DFT results

## LaScNiP2 (space group No. 186), (10-10) slab, 3.5 Å film
DFT-r2SCAN results
ionization potential: 2.71 eV

## RhPt (space group P4/nmm), (001) surface, 7.7 Å film
OFR2 results
near-Fermi-level density of states (DOS, window half-width ≈ 0.2 eV): 1.245 states/eV per atom

## AgCuO2 (space group P21/c), (001) surface, 9.6 Å film
DFT-PBEsol results
mean nearest-neighbour distance: 1.900 angstrom
vertical distance between the film's topmost and bottommost nuclei: 8.456 angstrom
shortest interatomic distance: 1.803 angstrom

## Ta12MoW5 (space group No. 2), close pair
DFT-HSE06 results
remark: doubtful: it includes the strain energy of another functional's geometry
pair binding energy (negative = bound): 0.003 eV

## YCuO3 (space group No. 57), (010) slab, 18.2 Å film
DFT-HSE06 results
calculated lowest direct band-gap energy E_dir: 2.377 eV

## ScGaAl (space group No. 62), (100) slab, 9.9 Å film
DFT-PBEsol results
E_vac − EF: 2.82 eV

## YInSe2S (space group No. 8)
rev-vdW-DF2 results
alloy formation enthalpy from the P3m1 parent compounds YInSe3 and YInS3: 17.79 meV per atom

## Sn2Ge3C (space group No. 156)
DFT-PBEsol results
Debye temperature ΘD from the average sound velocity: 300.4 K